DFT results

Compound & Space group & System & Method & Remark & Result & observed \\
\hline
Sb2SSeTe & C2/m & -2% biaxial strain in the (100) plane & PBEsol+D3 & - & volume 26.1 Å³/atom & - \\
orthorhombic HMnOI & Pmc2$_{1}$ & -2% biaxial strain in the (010) plane & HSE & - & largest spin moment on one atom 4.575 μB & - \\
CH4N2O & Pnma & at 4 GPa & rVV10 & - & volume 6.9 Å³/atom & - \\
orthorhombic Bi$_{2}$GeO$_{5}$ & Cmc2$_{1}$ & +1.5% biaxial strain in the (001) plane & r²SCAN & - & calculated band gap 3.01 eV & Bi2GeO5 (orthorhombic, Cmc21): optical gap = 3.35 eV (powder, nanostructure, from absorption edge near 370 nm, nanosheet microflowers, UV-vis diffuse reflectance) \\
rhombohedral Rb$_{3}$VSeTe$_{3}$ & R3m & on the lattice of Rb3NbSeTe3 & r²SCAN & - & elastic constant C44 4.63 GPa & - \\
Au2AgSn4 & R-3m & - & optB88-vdW & doubtful: it includes the strain energy of another functional's geometry & formation energy -0.09 eV/atom & - \\
trigonal Co$_{3}$AgCu$_{2}$ & P3m1 & - & r²SCAN+rVV10 & - & net magnetic moment 0.91 μB/atom & - \\
hexagonal YRu$_{3}$AlAs & P-6m2 & - & PET-OMat-S (machine-learned potential) & - & formation energy -0.40 eV/atom & - \\
triclinic C$_{2}$H$_{7}$N$_{3}$O$_{2}$ & P-1 & -2.4% biaxial strain in the (010) plane & HSE06+D3 & - & mean electron effective mass 3.23 m_e & - \\
tetragonal NbMn$_{2}$Fe & P4/mmm & on the lattice of NbRu2Fe & GGA-PBEsol & - & mean distance to the nearest neighbour 2.613 Å; mean distance from the Mn site to its 14 nearest neighbours 2.817 Å & - \\
orthorhombic SrSc$_{2}$O$_{4}$ & Ama2 & - & GGA-PBEsol & - & volume 16.7 Å³/atom & - \\
B7As3Sb4 & R3 & - & r²SCAN & - & calculated band gap 1.11 eV & - \\
hexagonal Ti$_{4}$GaC$_{2}$O & P-6m2 & - & PBEsol+DMFT & - & calculated band gap 0.00 eV & - \\
tetragonal WRuCu & I4mm & +1% biaxial strain in the (110) plane & GGA-PBEsol & - & density of states within about 0.2 eV of the Fermi level 0.922 states/eV per atom; mean Fermi velocity 2.163 10⁵ m/s; energy relative to the unstrained cell 4.362 meV/atom; mean in-plane stress, positive in tension 5.262 GPa & - \\
monoclinic YSc$_{2}$Hf$_{3}$N$_{6}$ & C2/m & +3% biaxial strain in the (010) plane & GGA-PBEsol & - & density of states within about 0.4 eV of the Fermi level 0.250 states/eV per atom; energy relative to the unstrained cell 31.87 meV/atom; mean in-plane stress, positive in tension 14.07 GPa & - \\
triclinic C$_{24}$H$_{22}$N$_{2}$O$_{4}$ & P-1 & at 1.5 GPa & GLLB-SC & - & mean electron effective mass 1.49 m_e & - \\